Q: What does r2SCAN+rVV10 give for wurtzite Al0.796B0.204N, 180° domain wall, (10-10) wall plane (zigzag inversion domain wall IDB*, one random distribution of the alloying elements, 216 sites in the model) (remark: not checked against measurements; the path didn't fully converge)?
A: The average Peierls-type barrier for one-step motion of a flat domain wall is 443 mJ/m².

Task: estimate the ωB97X-D3(BJ) result for gaseous PBr (name: phosphorus monobromide).
Answer: P–Br separation 2.165 Å

Q: What does scalar-relativistic Hartree-Fock give for an isolated system of one neutral nickel atom and one neutral krypton atom (head-on approach along the lowest potential curve found, at the stated c.m. energy) (remark: not checked against measurements)?
A: The closest-approach distance at 1000 eV is 0.583 Å and the closest-approach distance at 3000 eV is 0.4042 Å.

Q: What does harmonic transition-state theory on r2SCAN+rVV10//rev-vdW-DF2 give for the reaction OSiO* → SiO* + O* on Mo(321) (remark: the same calculation in rev-vdW-DF2 missed its lab check on barriers)?
A: The log10 of the forward rate coefficient in s⁻¹ at 200 °C is 8.9, the log10 of the forward rate coefficient in s⁻¹ at 300 °C is 9.6, the log10 of the forward rate coefficient in s⁻¹ at 400 °C is 10.1 and the log10 of the reverse rate constant in s⁻¹ at 300 °C, per site at unit coverages is 1.8.

Q: What does LDA on rescaled PBEsol geometries give for the open step along [11-2] on the (111) surface of Rh in Fm-3m (unreconstructed, one layer high, from the vicinal (465) surface with terraces 13.3 Å wide) (remark: such dipoles came out smaller than the few measured ones)?
A: The step dipole moment per repeat unit (positive when it reduces the work function) is 0.359 D.

Task: estimate the harmonic transition-state theory on optB88-vdW//rev-vdW-DF2 result for the reaction AlH(Cp)* → AlH* + (Cp)* on Al/Sc-terminated Al3Sc(111) (remark: the same calculation in rev-vdW-DF2 missed its lab check on barriers).
Answer: log10 of the forward rate coefficient in s⁻¹ at 200 °C 7.3, log10 of the forward rate coefficient in s⁻¹ at 300 °C 8.3, log10 of the forward rate coefficient in s⁻¹ at 400 °C 9.0 and log10 of the reverse rate constant in s⁻¹ at 300 °C, per site at unit coverages 4.3

Q: What does ωB97M-V/SMD//B3LYP-D4 with no outer waters give for aqueous-phase [Au(NO3)(H2O)] (linear, singlet, ligand bound by 1 O; ligand, in any protonation state: nitrate)?
A: The Au-O(ligand) bond order (Wiberg) is 0.35 and the Au–O(water) Wiberg bond order is 0.30.

Task: estimate the scalar-relativistic PBE0 result for an isolated system of one neutral arsenic atom and one neutral cadmium atom (lowest potential curve found, separated-atom asymptote set to zero) (remark: not checked against measurements).
Answer: energy relative to the separated atoms at R = 0.3 Å 9667.9 eV, energy relative to the separated atoms at R = 0.35 Å 6492.1 eV, energy relative to the separated atoms at R = 0.4 Å 4580.1 eV, energy relative to the separated atoms at R = 0.45 Å 3259.0 eV, energy relative to the separated atoms at R = 0.5 Å 2319.6 eV and energy relative to the separated atoms at R = 0.6 Å 1268.7 eV

Task: estimate the r2SCAN+rVV10 result for Y-doped wurtzite AlN with Y on 16.7% of cation sites ((0001) epitaxial film, +3% biaxial strain, alloy modeled by one Al40Y8N48 SQS, polarization reversal of 48 formula units along the lowest path found without constraints).
Answer: volume per cation at the transition state 23.80 Å3, axial ratio c/a of the saddle-point configuration 1.501 and calculated band-gap energy (at the transition state) 3.2 eV

Q: What does r2SCAN+rVV10 give for Pbca-HfO2 (antipolar orthorhombic polymorph) (epitaxially strained to the (001) plane of the polar phase at -2% biaxial strain, in its own lowest-energy orientation) (remark: not checked against measurements)?
A: The energy relative to the polar orthorhombic Pca2_1 film is -50.3 meV per formula unit.

Task: estimate the PBEsol ΔSCF on r2SCAN geometries result for a W atom (bonded to 1 O at 2.08 Å and 9 W at 2.58 to 3.21 Å; in the electrode's outer plane) in a stack of W(110)/a-Al2O3/W(110) stack with 6.2 extra O atoms per nm² (remark: atoms' shifts narrowly missed their lab check; one small model of the interface; the stack has a lower, rebuilt form).
Answer: W 4f7/2 binding energy relative to the Fermi level, calibrated to one measured line 30.97 eV, W 4f chemical shift from the mean binding energy in the electrode interior -0.19 eV, initial-state shift ΔEB of the W 4f level relative to its mean in the interior of the electrode -0.13 eV and W 4f final-state shift (screening part only) relative to the electrode-interior mean -0.06 eV

Task: estimate the HSE06 on r2SCAN geometries result for an O atom (neighbours Zn at 2.03 Å (which has 4 O), In at 2.12 Å (5 O), Zn at 2.15 Å (5 O), In at 2.16 Å (6 O); 4.91 Å from the defect) at an O vacancy (charge +1; the missing O was bonded to 1 Ga and 2 Zn; nearest metals Ga at 1.8 Å, Zn at 1.9 Å, Zn at 2.2 Å, Zn at 3.2 Å and Zn at 3.5 Å) in amorphous InGaZnO4 with a low mass density of 5.53 g cm⁻³ (remark: a learned potential made the glass; this form is never the stable one in HSE06).
Answer: s-channel spin population in the atom's projector augmented-wave sphere 0.009 electrons and p-orbital spin population in the atom's PAW sphere 0.081 electrons

Task: estimate the r2SCAN meta-GGA result for Co migration by the vacancy mechanism in RuAl in Pm-3m (on Al's site, paired with a vacancy of Al) (remark: this method missed its lab check; an upper bound; the vacancy wasn't relaxed in its final electronic state).
Answer: Ea for diffusion at constant cv 3.55 eV

Task: estimate the r2SCAN meta-GGA result for an O atom (bonded to 4 Zn; 3.65 Å from the defect) at interstitial H (charge -1; as a hydroxyl; nearest metals Zn at 2.5 Å, Zn at 2.5 Å, Zn at 2.6 Å, Zn at 2.6 Å and Zn at 3.1 Å) in amorphous Ga-Zn oxide (Ga:Zn = 1:5) (remark: such values missed their lab check; a learned potential made the glass; metals trap two of the electrons, and in HSE06 such forms are almost never as stable as charge +1; includes a lasting rearrangement of the glass).
Answer: ¹⁷O quadrupolar coupling constant C_Q 1.84 MHz and electric field gradient asymmetry parameter 0.82

Q: What does HSE06 hybrid DFT give for Mg-doped wurtzite ZnO with Mg on 8.33% of cation sites (zero external stress, random alloy modelled by one Zn44Mg4O48 SQS) (remark: the same calculation in r2SCAN+rVV10 missed its lab check)?
A: The εxx^∞ (x ⊥ c) is 3.62 and the optical dielectric constant along the c-axis is 3.67.

Task: estimate the PBEsol at r2SCAN's lattice result for carbon substituting for aluminum in corundum (aluminum oxide) (charge +3, C1 but nearly C3 symmetry, local vibrational mode: the 3rd highest of 3, mostly of atoms other than the defect's C) (remark: its lab check passed, but had no case like this).
Answer: mode frequency (harmonic) 1034 cm-1

Q: What does rev-vdW-DF2 give for the reaction Ru(Me-amd)* → Ru(CH3NC(CH2)NCH3)* + H* on Ru(10-11) (Me-amd: N,N'-dimethylacetamidinate) (remark: this method missed its lab check)?
A: The Ea from the adsorbed reactant is 0.37 eV.

Task: estimate the ωB97X-D3(BJ) result for the gas-phase protolysis WH2Cp2 + CH3OH → WH(CH3O)Cp2 + H2.
Answer: R_W–H (reacting bond in reactant 1) 1.70 Å, first-reactant Mayer bond order for the W–H bond that undergoes reaction 0.90, net charge on the W atom in reactant 1 by Hirshfeld partitioning 0.17 e, separation between the H and O atoms of the second reactant's reacting bond 0.96 Å and Mayer bond order of the reacting H-O bond in the second reactant 0.98

Q: What does r2SCAN meta-GGA give for an In atom (bonded to 5 O at 2.08 to 2.23 Å) (the higher in coupling of 2 such) in glassy In2O3 (defect-free quenched configuration #2) (remark: such values missed their lab check, which had only other elements; a learned potential made the glass)?
A: The C_Q(¹¹⁵In) is -138 MHz and the electric field gradient asymmetry parameter is 0.62.

Q: What does CCSD(T)//ωB97X-D3(BJ) give for the gas-phase dissociative electron attachment e⁻ + InMe(OAc) → In(OAc) + CH3⁻ (remark: not checked against measurements)?
A: The thermochemical threshold Eth(0 K) is 0.63 eV.

Task: estimate the HSE06+rVV10 on r2SCAN+rVV10 geometries result for single Sb atom on a freestanding h-BN sheet, one layer thick, with one B atom removed (remark: not checked against measurements; the top is a crossing of two electronic states; leaving the opening costs more).
Answer: activation energy for penetration of the sheet from the site where it lands 6.55 eV

Q: What does harmonic transition-state theory on rev-vdW-DF2 give for the elementary step Mo(HI)N* → MoN* + HI* on the Mo/N termination of β-Mo2N(001) (remark: this method missed its lab check on barriers)?
A: The log10 of the forward rate coefficient in s⁻¹ at 200 °C is 9.2, the log10 of the forward rate coefficient in s⁻¹ at 300 °C is 9.8, the log10 of the forward rate coefficient in s⁻¹ at 400 °C is 10.3 and the log10 of the reverse rate constant in s⁻¹ at 300 °C, per site at unit coverages is 11.1.

Q: What does r2SCAN ΔSCF on r2SCAN+rVV10 geometries give for a Si atom (bonded to 3 C and Cl) of intact adsorbed SiMe3Cl on bare monoclinic ZrO2(-111) (coverage 0.75 per nm²) (remark: not checked against measurements; at best metastable, as a reacted form is lower)?
A: The Si 2p3/2 core-level shift with respect to Si bound to 3 C and Cl in gaseous trimethylchlorosilane is -0.14 eV, the initial-state part of the Si 2p3/2 shift (relative to Si bonded to 3 C and Cl in gaseous SiMe3Cl) is 0.95 eV and the final-state (screening) part of the Si 2p3/2 shift (relative to Si bonded to 3 C and Cl in gaseous SiMe3Cl) is -1.09 eV.

Task: estimate the r2SCAN-D4/SMD//B3LYP-D4 with 12 explicit outer waters result for the aqueous-phase conversion of [In(C6H6O7)(H2O)4]⁺ to [In(C6H5O7)(H2O)4] with release of H⁺ (ligand, in any protonation state: citrate) (remark: the same calculation in ωB97M-V/SMD missed its lab check; the method's mean absolute error on like measurements is 2.6 log units).
Answer: −log Ka at 25 °C -1.2